Compound; Space group; System; Method; Remark; Result
(0001) face of bare ruthenium; -; ordered monolayer of the phosphonic acid C12H27O3P (R-PO(OH)2 → RPO3H* + ½ H2, R = dodecyl), molecular coverage 4.54 nm⁻², 2 per periodic cell; rev-vdW-DF2; this kind of calculation missed its lab check; z_max(molecules) − z_max(uncoated surface), excluding H atoms 14.7 Å
a-InZnO (In:Zn = 1:2); -; metal with a share of the trapped electrons at an O vacancy (charge 0); LAK on r2SCAN geometries; "such values missed their lab check; a learned potential made the glass; some sites may ionize in a larger cell; some sites aren't minima in HSE06; some sites include a lasting rearrangement of the glass"; "zinc-67 quadrupolar coupling magnitude C_Q averaged across 23 sites where the atom is zinc 24.5 MHz; 23-site minimum of the magnitude of C_Q = eQV_zz/h for Zn-67 where the atom in question is Zn 5.9 MHz; ⁶⁷Zn C_Q magnitude (max of 23 Zn sites) 55.8 MHz; site-to-site variation in the absolute ⁶⁷Zn quadrupole coupling constant C_Q (1σ, 23 zinc sites) 14.4 MHz; ⁶⁷Zn NQCC magnitude abs(C_Q), averaged over the 3 sites where it is bonded to 2 O 42.2 MHz; ⁶⁷Zn NQCC magnitude abs(C_Q), averaged over the 19 sites where it is bonded to 3 O 21.2 MHz"
addition of one CH2N5⁻ ligand to [Sn(CH3N5)(OH)(H2O)2]⁺ in water to form neutral [Sn(CH2N5)(CH3N5)(OH)] with loss of 2 H2O; -; ligand, in any protonation state: 5-aminotetrazolate; ωB97M-V/SMD//B3LYP-D4 with 12 explicit outer waters; "this method missed its lab check; the method's mean absolute error on like measurements is 2.5 log units"; "log10 of the complex formation constant at 25 °C 5.4; ΔG° of reaction at 25 °C -30.5 kJ/mol"
amorphous InGaZnO4 with 6.9 OH per nm²; -; band of the O-H stretch of weakly hydrogen-bonded OH bonded to Ga (one mode per cell) at the reacting site before the step O-H* + WF6 → O-WF5* + HF, 1.2 nm² cell; r2SCAN+rVV10; "such values missed their lab check in r2SCAN+rVV10; one small patch, and a learned potential made the glass"; "harmonic frequency ω 3688 cm⁻¹; harmonic frequency with H replaced by D 2685 cm⁻¹"
near-interface W vacancy in the amorphous HfO2/monolayer WSe2 stack; -; depth 3.2 Å in the WSe2 monolayer from interface 1, 6 Se neighbours; HSE06+D3(BJ); "one site in one model; a metastable level; the carrier is trapped on other atoms nearby; the defect moves or rebonds away from this site; this method missed its lab check"; "Fermi level at the +1/0 charge-state crossover, relative to the monolayer WSe2 VBM 0.76 eV; (+1/0) thermodynamic charge transition level referenced to the conduction-band minimum of monolayer WSe2, positive downward 0.99 eV; (+1/0) charge transition level above the VBM of amorphous HfO2 3.11 eV; conduction band minimum of amorphous HfO2 minus the (+1/0) charge transition level 2.44 eV; Fermi level at the 0/-1 charge-state crossover, relative to the monolayer WSe2 VBM 0.50 eV; (0/-1) thermodynamic charge transition level referenced to the conduction-band minimum of monolayer WSe2, positive downward 1.25 eV"
single W adatom on monolayer h-BN under 1.5% of biaxial tension; -; -; transition-state theory on HSE06//r2SCAN+rVV10; "the same calculation in r2SCAN+rVV10 missed its lab check on barriers; functionals disagree on its spin; the prefactor is assumed, and may be tenfold off; only a scale, as the barrier is under 3 kT"; "single-path hopping rate in the most favourable direction at 25 °C 4.4e+12 s⁻¹; single-path hopping rate in the most favourable direction at 100 °C 5.9e+12 s⁻¹; single-path hopping rate in the most favourable direction at 250 °C 8.9e+12 s⁻¹; single-path hopping rate in the most favourable direction at 400 °C 1.2e+13 s⁻¹"
interstitially incorporated Ag in amorphous TaB2; -; optimized from starting points in the largest free-volume pockets, avg. over sites; r2SCAN; "this method missed its lab check; a learned potential made the glass; other atoms move most in some hops; an estimate, as the glass settled further at some sites; single hops understate the barrier to diffusion"; insertion energy at the transition state of the easiest hop, with respect to bulk Ag 5.27 eV
thermal ALD of TiAl on Al-terminated γ-TiAl(110) from Ti(N(CH3)2)2Cl2, then Al(CH3)2Cl, then H2; -; doses: 10 Pa for 2 s then 100 Pa for 10 s then 100 Pa for 10 s, with 5 s purges; a mean-field microkinetic model on rev-vdW-DF2 (worse than guessing on published processes); "this model missed its lab check; growth from the precursor alone may be false; the model has no sink for the precursor's carbon, so any that stays limits growth; saturation is unsure, as dense layers rebuild the surface; no growth of TiAl, with solid C favoured; that may be false, as this functional puts deposition too far uphill"; "net GPC (Al, 400 °C) 0.00 atoms/nm²; net GPC (Ti, 400 °C) 0.00 atoms/nm²"
a-GaZnO (Ga:Zn = 1:5); -; "Ga atom (bonded to 4 O; 2.96 Å from the defect) at interstitial H (charge -1; as H on metal; nearest metals Zn at 1.6 Å, Ga at 2.6 Å, Zn at 2.7 Å, Zn at 3.0 Å and Ga at 3.0 Å)"; r2SCAN; "not checked against measurements; a learned potential made the glass; usually not the lowest form at this charge; includes a lasting rearrangement of the glass; without the cell's charged background, about 0.2 eV higher per unit of positive charge; with the core hole its sign may differ"; "initial-state contribution to the Ga 1s binding energy shift from the average over Ga atoms in the defect-free film 0.16 eV; change in the atom's initial-state Ga 1s binding energy on introducing the defect 0.07 eV"
La2Si2O7 (amorphous); -; one H2O molecule, most favorable site in one cell, center to nearest glass atom 2 Å before insertion, shortest contact after insertion 1.51 Å for H–O; PBE0-D3(BJ) on r2SCAN+rVV10 geometries; "not checked against measurements; a learned potential made the glass; bonds of the glass change; for the intact gas, which may also react with the glass"; solution energy (relative to the free gas, negative if bound) -1.01 eV
clean (111) surface of platinum; -; "Cl atom (in Cl4W; bonded to W; one of 3 alike) of the adsorbed product of the step WCl5 → WCl4* + Cl*, at a coverage of 0.94/nm²"; r2SCAN ΔSCF on r2SCAN+rVV10 geometries; "its lab check passed, but had no case like this; the program warned about the relaxation's electronic state; the product may have lower forms"; Cl 2p3/2 core-level binding energy (CLBE, Fermi-level reference, aligned to one measured peak) 198.01 eV
hafnon (HfSiO4); -; Al_Si-B_Si associate, charge -1, spin 1/2, about Cs symmetry, nucleus: Al with 4 O at 1.72 to 1.73 Å, part of the defect, 3.2 Å from the atom with the most spin; HSE06; the isotropic part lacks core polarization; "a_iso(²⁷Al) -1.32 MHz; ²⁷Al anisotropic hyperfine constant b (A∥ = a + 2b) 0.48 MHz"
W substituting for Ga, with F added, near the a-HfO2/a-InGaZnO4 interface; -; 2.8 Å into the a-InGaZnO4 from interface 1; HISS; "one site in one model; shallow levels aren't counted; its depth differs with its charge"; "stable charge state at the VBM of amorphous InGaZnO4 2 e; defect charge state with the Fermi level at the conduction band edge of amorphous InGaZnO4 1 e"
unsupported w-GaN(0001) film (P6_3mc, 6 cation layers); -; 2 by 2 cell, the positive face taking up 4 Cl⁻ and the negative face the same number of H⁺ for every 35 Å²; r2SCAN on r2SCAN+rVV10 geometries; "not checked against measurements; the relaxation didn't fully converge; unsure, as the film's gap is nearly or fully closed in r2SCAN+rVV10; sensitive to the arrangement of H"; vacuum-level shift on going from the negatively to the positively polarised face 4.98 eV
monoclinic HfO2; -; Ba_Hf-Ta_Hf associate, charge -2, spin 1/2, about C1 symmetry, nucleus: Ta with 7 O at 1.94 to 2.35 Å, part of the defect and with the most spin; HSE06; "transition-metal guests' couplings missed their lab check; much of the isotropic part may be the PAW potential's error; the PAW potential made test molecules' isotropic parts too large; the orbital term is left out, and may be large; the isotropic part lacks core polarization; in a test radical the isotropic part was over 25% off the all-electron value"; "¹⁸¹Ta principal hyperfine constant of smallest magnitude -358 MHz; A(¹⁸¹Ta) principal component (intermediate in magnitude) -402 MHz; largest-magnitude principal value of A(¹⁸¹Ta) -593 MHz"
F-terminated Si(111) (one F per surface Si atom); -; "etch step (*Si)SiF3 + Cl2(g) → *SiCl + SiClF3(g) (Cl2 breaking the last Si-Si back bond; once the site has reacted with 2 F2), 1.15 nm² surface cell"; HSE06-D3(BJ)//r2SCAN+rVV10; "an adsorbed atom starts beneath the surface; its k-points omit Γ, so the gap may be too wide"; "computed thin-slab energy gap before the reaction step, taking surface states into account 1.94 eV; E_HOMO − E_vac of the slab before reaction -7.43 eV; vacuum-aligned LUMO level of the starting slab -5.49 eV"
reaction Rh(EtCp)(cod)* → Rh(cod)* + (EtCp)* on Rh(111) precovered with 5.7 NH per nm²; -; 1.57 nm² cell, cod: 1,5-cyclooctadiene; harmonic transition-state theory on r2SCAN+rVV10//rev-vdW-DF2; "the same calculation in rev-vdW-DF2 missed its lab check on clean surfaces' barriers; the saddle is mainly another motion than the bond's breaking; the slab's lower magnetic state isn't used; may be too fast, as any rise to the separated fragments isn't counted"; "log10(k1/s⁻¹), forward step, T = 200 °C 3.0; log10(k1/s⁻¹), forward step, T = 300 °C 4.8; log10(k1/s⁻¹), forward step, T = 400 °C 6.1"
PdSi; Pnma; free-standing [100] NW (diameter 0.73 nm), 16 atoms/cell, cell formula Pd8Si8; PBEsol on rescaled r2SCAN geometries; "not checked against measurements; partly reconstructed from the ideal cut"; "energy per atom relative to the bulk crystal at 0 K 0.793 eV/atom; surface excess energy based on nominal area at 0 K 1.60 J/m²"
clean (110) surface of molybdenum; -; "band of the antisymmetric deformation of CH3 bonded to Mo and Si (the higher in wavenumber of 2 such; 2 modes per cell) at the reacting site before the step Cl* + SiMe3* → SiMe3Cl (earlier: SiMe3Cl dissociates at its bond to Cl), cell area 1.1 nm²"; rev-vdW-DF2; such values missed their lab check in r2SCAN+rVV10; intensity-weighted average harmonic wavenumber 1412 cm⁻¹
(111)-oriented CdF2 surface; -; reaction CdCl* + F* + HCl(g) → CdCl2* + HF(g) at a top Cd atom (originally bonded to 7 F), 1.50 nm² surface cell; RPBE//r2SCAN+rVV10; not checked against measurements; energy change on ligand uptake -0.48 eV
low-cristobalite SiO2(101) with 4.9 NH2 per square nanometre; -; "etch step (*O)SiF3 + HF(g) + H2O(g) → *OH + H2O(g) + SiF4(g) (HF breaking the last Si-O back bond, with H2O as the proton's relay; once the site has reacted with 2 HF), 1.63 nm² surface cell"; RPBE//r2SCAN+rVV10; "not checked against measurements; a proton is already shared or passed in the adsorbed state; the surface is metastable, as it has a lower form"; total binding energy of the two coadsorbed reactants relative to the free molecules and surface (negative if bound) -0.66 eV
Ca-doped GaAs (F-43m, 6.9×10²⁰ cm⁻³, 3.12% of Ga sites substituted); -; periodic dopants in the neutral charge state, lattice vectors of the r2SCAN-relaxed undoped host, spin-orbit effects omitted; LAK on r2SCAN geometries; the same calculation in HSE06 missed its lab check; upward shift of the absorption onset energy 0.313 eV
Ti substituted on the Si site at the CoSi2 (fluorite) Σ3 (112)[1-10] symmetric tilt boundary; -; solute concentration per unit boundary area: 2.89 nm⁻²; PBEsol + Landauer transport; "the same calculation in r2SCAN missed its lab check on pure metals' clean boundaries; may not be converged"; "change in specific resistance relative to the clean grain boundary 0 fΩ m²; specific resistance 1.60 fΩ m²; ⟨R⟩, average electron reflection probability 56.7 %; Landauer conductance per unit cross-sectional area 0.3539 ×10¹⁵ S/m²"
TiN(111) slab capped by a complete layer of NH in place of the next N plane; -; "C atom (in C4H13N2Si; bonded to 3 H and N; one of 4 alike) of the adsorbed product of the step N-H* + SiH(NMe2)3 → N-SiH(NMe2)2* + HNMe2, at a coverage of 1.08/nm²"; r2SCAN ΔSCF on r2SCAN+rVV10 geometries; "not checked against measurements; an idealized termination; the product may have lower forms; the hole is probably overscreened in this small cell"; "work-function-corrected C 1s BE shift (adsorbate-free surface Φ added) relative to C coordinated to 3 H and one N in tris(dimethylamino)silane (TDMAS) vapor -1.69 eV; final-state (screening) part of the C 1s shift (relative to C bonded to 3 H and N in gaseous SiH(NMe2)3, after adding the adsorbate-free surface's work function) -1.46 eV"